According to Boltzmann transport at a constant relaxation time (r2SCAN's bands fitted to HSE06's, with spin-orbit coupling), HfMoS<sub>2</sub>Te<sub>2</sub> (space group #164) (temperature: 300, bands: hse06, doping: 20) has a Seebeck coefficient with 10²⁰ electrons per cm³ at 300 K from the bands alone of -156 μV/K, a conductivity mass with 10²⁰ electrons per cm³ at 300 K of 0.64 mₑ, a complexity factor with 10²⁰ electrons per cm³ at 300 K of 4.1, a peak power factor with electrons at 300 K for 10 fs of 13.9 μW/(cm K²), a peak power factor with electrons at 300 K for 10 fs along the best axis of 20.9 μW/(cm K²) and a ratio of the best axis's peak power factor with electrons at 300 K to the worst axis's at that doping of 1000.
At the r2SCAN+rVV10 level, CsSbZn (space group #139) shows a calculated band gap of 0.67 eV.
At the r2SCAN+rVV10 level, Hg<sub>2</sub>I<sub>2</sub>Mg<sub>2</sub>Te<sub>3</sub> (space group #119) shows a bulk modulus of 22 GPa.
According to r2SCAN, for the best-conducting or the mean polarisation, Au<sub>4</sub>Cs (space group #187) has an energy of the lowest plasmon for the best-conducting or the mean polarisation of 5.05 eV.
At the anisotropic Eliashberg theory in r2SCAN level, In<sub>3</sub>S<sub>4</sub> (space group #12) shows a superconducting temperature by anisotropic Eliashberg theory in r2SCAN of 3.0 K.
According to r2SCAN, Al<sub>8</sub>As<sub>9</sub>Si<sub>15</sub> (space group #115) has a density of 3.16 g/cm³, an energy above competing phases of 38 meV/atom, a cohesive energy of 4.18 eV/atom and a states at Fermi level of 0.10 per eV per atom.
According to HSEsol, chalcopyrite CuGaS<sub>2</sub> has a calculated band gap of 2.20 eV. In the lab, it shows a band gap of 2.43 eV (chalcopyrite, 300 K).
According to r2SCAN+U, orthorhombic LiW3O5N (space group Cmc21) has a formation energy of -1.65 eV per atom.
At the r2SCAN+rVV10 level, F<sub>10</sub>Hf<sub>2</sub>K<sub>4</sub>O<sub>2</sub> (space group #12) shows a bulk modulus of 49 GPa.
At the r2SCAN level, NaSbSnZn (space group #169) shows a volume of 27.1 Å³ per atom.
According to r2SCAN, Be<sub>5</sub>Si<sub>3</sub>Ti<sub>4</sub> (space group #6) (spin-orbit: if heavy) has a phonon-limited resistivity at 300 K along the best direction in r2SCAN, with any correction for spin-orbit coupling of 17.55 μΩ cm, a ratio of the highest to the lowest resistivity by direction in r2SCAN, with any correction for spin-orbit coupling of 3.74, a phonon-limited resistivity at 77 K by Ziman's formula in r2SCAN, with any correction for spin-orbit coupling of 2.35 μΩ cm, a rise of the phonon-limited resistivity with temperature at 300 K of 0.443 % per K, a Drude lifetime of the electrons at 300 K in r2SCAN, with any correction for spin-orbit coupling of 14.1 fs and a plasma energy in r2SCAN, with any correction for spin-orbit coupling of 3.24 eV.
At the HSE06 level, B<sub>2</sub>BaBe<sub>2</sub>F<sub>2</sub>O<sub>6</sub>Zn (space group #147) shows an electronic permittivity of 2.80, a lowest optical vibration at Γ of 93 cm⁻¹ and a highest vibration at Γ, with the longitudinal shift of 1402 cm⁻¹.
At the r2SCAN+rVV10 level, NbF4 (space group I4/mmm) shows a density of 4.28 g/cm³, an energy above competing phases of 20 meV/atom and a cohesive energy of 5.29 eV/atom. Experiment gives NbF4 (I4/mmm) a density of 4.01 g/cm³ (powder, directly observed density).
According to Boltzmann equation in the hybrid HSE06, LuCu6Ta7O22 (space group C2) (temperature: 300) has a mean lattice thermal conductivity in HSE06 at 300 K of 1.27 W/(m K), a lattice thermal conductivity in its worst direction at 300 K by the Boltzmann equation in HSE06 of 1.14 W/(m K), a ratio of the best direction's lattice thermal conductivity to the worst's at 300 K by the Boltzmann equation in HSE06 of 1.22, a mean width of the phonons, as a share of their frequency, in HSE06 at 300 K of 5.3 % and a share of the lattice thermal conductivity that is tunnelling between modes at 300 K by the Boltzmann equation in HSE06 of 56.33 %.
At the r2SCAN level, N<sub>4</sub>PbSiW (space group #173) shows a shear modulus of 40 GPa and a Young's modulus of 100 GPa.
According to r2SCAN, the (11-20) surface of Mo2Zn3Ga (space group P63/mmc) has a work function of 4.31 eV.
At the r2SCAN level, La2NiIr3 (space group R-3m) shows a calculated band gap of 0.00 eV.
According to r2SCAN, FeMnNiSi (space group #216) has a formation energy of -0.35 eV per atom.
According to r2SCAN+D4, the rhombohedral Hf4AsN4Br2(0001) surface (space group R3m) has a work function of 5.74 eV.
At the r2SCAN level, Ir<sub>2</sub>MgO<sub>4</sub> (space group #227) shows a bulk modulus of 184 GPa.
At the PBEsol level, Be<sub>2</sub>Ge<sub>2</sub>Nb<sub>3</sub> (space group #71) shows a bulk modulus of 182 GPa.
At the AMSET without the carriers' screening of phonons (r2SCAN's bands fitted to HSE06's, with spin-orbit coupling) level, Bi<sub>2</sub>CaMg<sub>4</sub>Sn (space group #194) shows a mobility of electrons at 900 K by AMSET of 47 cm²/(V s), a peak power factor with electrons at 900 K by AMSET of 38.8 μW/(cm K²), a Seebeck coefficient with 10¹⁹ electrons per cm³ at 900 K by AMSET of -269 μV/K, a peak figure of merit with electrons at 900 K for an assumed lattice of 1.14, a mobility of electrons at 900 K by AMSET along the second-best axis of 51 cm²/(V s) and a rate at which polar phonons scatter electrons in the pure crystal at 900 K of 100.1 per ps.
According to r2SCAN, As<sub>6</sub>Ba<sub>3</sub>Fe<sub>4</sub>Li<sub>2</sub> (space group #12) has a density of 5.46 g/cm³, an energy above competing phases of -33 meV/atom and a cohesive energy of 3.84 eV/atom.
According to r2SCAN, Ca<sub>2</sub>Ge<sub>4</sub>Mg<sub>3</sub>Pb<sub>2</sub>S<sub>16</sub>Tl<sub>2</sub> (space group #122) has a lattice thermal conductivity along a at 300 K by the Boltzmann equation in r2SCAN of 0.55 W/(m K), a lattice thermal conductivity along b at 300 K by the Boltzmann equation in r2SCAN of 0.55 W/(m K), a lattice thermal conductivity along c at 300 K by the Boltzmann equation in r2SCAN of 0.59 W/(m K), a free path beyond which half of the heat is carried at 300 K by the Boltzmann equation in r2SCAN of 34.3 nm, a mean lattice thermal conductivity with one isotope of each element at 300 K by the Boltzmann equation in r2SCAN of 0.56 W/(m K) and a share of the heat-carrying phonons' scattering that is by four-phonon collisions at 300 K by the Boltzmann equation in r2SCAN of 13.2 %.